- cassiterite (tin(IV) oxide), N_O–N_O center, charge -1, spin 1/2, about Cs symmetry, nucleus: Sn with 1 N at 2.02 Å and 5 O at 2.08 to 2.10 Å, 4.18 Å from the atom with the most spin, mean of 2 alike: HSE06 (remark: the isotropic part lacks core polarization) tin-119 hyperfine tensor eigenvalue with the smallest absolute value 31.0 MHz, A(¹¹⁹Sn) principal value (middle in magnitude) 32.1 MHz, principal ¹¹⁹Sn hyperfine coupling constant of largest magnitude 33.4 MHz